Calculated properties

Q: What does GGA-PBE give for Zr3Si3N8 (space group P-6, No. 174)?
A: The formation energy is -1.2 eV per atom.

Task: estimate the GGA-PBE result for PbBaF2Cl2 (space group R-3m, No. 166).
Answer: formation energy -2.3 eV per atom